Simulation summary

compound, symmetry, case, method, remark, result, measured
ScZr₄In(010), Cmmm, film thickness 14.1 Å, PBEsol, -, N(E) within ~0.2 eV of E_F 1.478 states/eV per atom, -
NaTaN₂(110), I4̄2d, film thickness 7.5 Å, GW (G0W0 from r²SCAN), -, computed minimum direct energy gap 2.538 eV, -
HfMnIr2, Fm-3m, -, PBEsol, -, spin polarisation in the vicinity of the Fermi level -15.29 %; largest local magnetic moment (spin contribution) 3.872 Bohr magnetons, -
Ba4Mg5La, P4/mmm, -, vdW-DF-C09, -, N(E) within ~0.4 eV of E_F 0.916 states/eV per atom, -
CdGaSbSe, R3m, -, LDA, -, computed highest occupied to lowest unoccupied eigenvalue gap 0.132 eV, -
WMn₂, P6₃/mmc, -, PBEsol, -, N(E) within ~0.4 eV of E_F 1.253 states/eV per atom; shear modulus (VRH average) 135.2 GPa; Young's modulus E in the Hill approximation 356.6 GPa; c11 516.0 GPa; c12 241.5 GPa; c13 229.0 GPa, -
La₅Cu₂Bi, I4/mcm, "Pb(Bi) center, sublattice concentration 1/4", MACE-MPA-0 (machine-learned potential), -, substitution energy 0.66 eV, -
Ni3In, P63/mmc, "Pb substituting for In, 1 in 6", MVS, -, N(E) within ~0.4 eV of E_F 1.228 states/eV per atom; spin polarisation in the vicinity of the Fermi level -1.16 %; largest local magnetic moment (spin contribution) 0.023 Bohr magnetons, -
antiperovskite MgCo₃C, -, "Li(Mg) center, sublattice concentration 1/8", PBEsol+DMFT, -, largest screened d-shell local moment in the paramagnetic phase 0.402 Bohr magnetons; instantaneous d-shell moment (maximum over sites) 1.447 Bohr magnetons, -
MgCu₅, -, "slab cut parallel to the (110) plane, ~10 Å thick ({311} of the parent cubic lattice)", HSE06, -, computed energy band gap 0.00 eV, -
La₂RuPt₃As₄, P4̄m2, "neutral V(Pt) center (5-fold site), 30-atom supercell", SCAN+rVV10, -, N(E) within ~0.4 eV of E_F 0.513 states/eV per atom, -
TiGeN₂O, Cc, -, MACE-MPA-0+D3(BJ) (machine-learned potential), -, lowest Γ-point phonon frequency excluding acoustic modes (imaginary reported as negative) 118.6 cm⁻¹, -
Ca₂Ni₄InSb₃, C222, -, LDA, -, N(E) within ~0.4 eV of E_F 0.562 states/eV per atom, -
PtPd₈Zn₂(100), C2/m, film thickness 6.7 Å, PBEsol, -, computed energy band gap 0.00 eV, -
BaPbCu2Te4, Imma, -, r²SCAN+SOC, doubtful: it includes the strain energy of another functional's geometry, ΔH_mix relative to BaCuTe₂ (P4/nmm) and PbCuTe₂ (P4/nmm) -7.421 meV per atom, -
Mg₃PtAu₂, P4/mmm, -, rev-vdW-DF2, doubtful: it includes the strain energy of another functional's geometry, ΔE_f -0.70 eV per atom, -
AgTeCl₂F₄, I4/mmm, -, PBEsol, doubtful: the cell and its end members may not have kept one structure, ΔH_mix relative to AgTeF₆ (Fm3̄m) and AgTeCl₆ (Fm3̄m) -6.208 meV per atom, -
ZnIn2SnP4, I-42m, "Ti substituting for In, 1 in 8", r2SCAN, -, total spin magnetic moment of the cell 0.997 Bohr magnetons; largest local magnetic moment (spin contribution) 0.767 Bohr magnetons, -
Cu₃AsS₄, I4̄2m, "N(S) center, sublattice concentration 1/16", r²SCAN+SOC, doubtful: it includes the strain energy of another functional's geometry, substitution energy 1.93 eV, -
KCd₄As₃, R3̄m, "S(As) center (8-fold site), sublattice concentration 1/12", PET-OMat-S (machine-learned potential), -, substitution energy -0.50 eV, -
In₃AlAs₂Sb₂, Amm2, "neutral Sb(Al) center, relative to the pure elements, supercell of 32 atoms", PBEsol+D3(BJ), doubtful: it includes the strain energy of another functional's geometry, formation energy 1.26 eV, -
body-centered cubic V(101̄1), -, film thickness 10.2 Å, PET-OMat-S (machine-learned potential), -, surface energy per unit area 2.38 J m-2, "V (bcc, Im-3m): mean surface energy = 2.5 J/m²"
Sc₅RhGa₄(110), P4/mmm, film thickness 4.7 Å, PBEsol+DMFT, -, largest screened d-shell local moment in the paramagnetic phase 0.017 Bohr magnetons; instantaneous d-shell moment (maximum over sites) 1.196 Bohr magnetons; quasiparticle mass enhancement 1/Z 1.002, -
Y3Ir, Pnma, "(010) surface, 13.8 Å film", HSE06, -, N(E) within ~0.2 eV of E_F 0.899 states/eV per atom, -
LaLu3Al4O12, Im-3m, -, AM05, -, harmonic mean of the directional hole effective masses 0.765 m0, -
La₂Pt₃HfGe₄, C222, "Si(Ge) center (site 1 of 3), sublattice concentration 1/12", HSE06, doubtful: it includes the strain energy of another functional's geometry, substitution energy -0.41 eV, -
MgHfRhGa, F4̄3m, "In(Ga) center, sublattice concentration 1/8", PBEsol, -, substitution energy 0.68 eV, -
Sn₈Si₇C, Cm, "Pb(Sn) center (site 2 of 8), sublattice concentration 1/24", PET-MAD-S 1.6 (machine-learned potential), -, substitution energy 0.63 eV, -
CaNi₄Si₂(101), I4/mcm, film thickness 12.7 Å, PBEsol, -, surface energy per unit area 1.82 J m-2, -
Pb₂SeTe, P4/nmm, "neutral V(Te) center, relative to the pure elements, supercell of 32 atoms", r2SCAN, -, formation energy 2.22 eV, -
BaLa2ZnS5, I4/mcm, "Cd substituting for Zn, 1 in 4", HSE06, -, computed largest spacing between adjacent energy levels near the Fermi level 2.219 eV; computed highest occupied to lowest unoccupied eigenvalue gap 2.219 eV, -
In2Te5, P1, "C substituting for In (site 2 of 2), 1 in 8", r²SCAN+rVV10, doubtful, total spin magnetic moment of the cell 0.333 Bohr magnetons; largest local magnetic moment (spin contribution) 0.049 Bohr magnetons, -